Simulation summary

The calcium–fluorine complex (Ca$_\text{Hf}$–F$_\text{i}$) in monoclinic hafnium(IV) oxide (spin magnetic moments of 1 and 0 μB in charge states -2 and -3, respectively, metastable in charge state -2) was studied in HISS (remark: one charge is never the lowest (negative U); such values missed their lab check), where its E$_{em}$ for electron capture at q = -2 (vertical, if radiative) equals 2.37 eV and its vertical absorption energy for exciting an electron from the defect at charge -3 to the conduction band equals 5.85 eV.